When Sr2LaO3 (150) (Immm) is calculated with r2SCAN, the surface formation energy is 0.6 J/m².

When Tc2IrN (P-6m2) is calculated with r2SCAN, the magnetic moment is 0.0 μ_B/atom.

When YCu2Si2 (I4/mmm) is calculated with r2SCAN, the K0 is 125 GPa.

When Be3AlPSe3 (R3m) is calculated with MPB, on r²SCAN with the gap of HSE06, the minimum center-to-center spacing of two waveguides at a wavelength of 450 nm is 498 nm.

We ran r²SCANh on InPa3N6 (Ia-3) and found that its theoretical band gap is 1.2 eV.

When Cs6GaO3 (Immm) is calculated with r2SCAN, the magnetic moment is 0.0 μ_B/atom.

We ran HSE06 on KAgTa2N4 (P-3m1) and found that its theoretical band gap is 2.1 eV.

When GeV2O6 (C2/m) is calculated with r²SCAN+U, the magnetic moment is 0.0 μ_B/atom.

When wolframite-type scandium tantalate (P2/c) is calculated with r2SCAN, the r2SCAN-BTE κl ∥ a at room temperature is 9.72 W m⁻¹ K⁻¹, the lattice thermal conductivity along the b axis at room temperature (BTE, r2SCAN) is 6.74 W m⁻¹ K⁻¹, the κL,c(300 K) from DFT (r2SCAN) + phonon BTE is 11.86 W m⁻¹ K⁻¹, the phonon mean free path at 50% cumulative lattice thermal conductivity at room temperature (BTE, r2SCAN) is 41.7 nm, the r2SCAN-BTE orientationally averaged lattice thermal conductivity at room temperature in the isotopically pure limit is 9.45 W m⁻¹ K⁻¹ and the four-phonon contribution to the total scattering rate of heat-carrying phonons at room temperature (BTE, r2SCAN) is 3.3 %.

We ran r2SCAN on LiMg3Ti2B12 (P6mm) (spin-orbit: if heavy) and found that its logarithmic average phonon frequency ω_log is 59.5 meV, its clean-limit λL (r2SCAN, SOC-corrected where applicable) is 58 nm, its ξ0 (clean limit, r2SCAN + any SOC correction) is 92 nm, its superconducting gap variation across the Fermi surface (r2SCAN, SOC-corrected where applicable) is 207 % and its electron–phonon coupling constant times mean square phonon energy (r2SCAN, including any spin–orbit correction) is 2300 meV².

When Li2SnWN4 (Pmn2_1) is calculated with r2SCAN, the formation enthalpy is -0.5 eV/atom.

When MgBe2O3 (Imm2) is calculated with r2SCAN, the clamped-ion permittivity ε∞ computed with the r2SCAN functional is 2.94.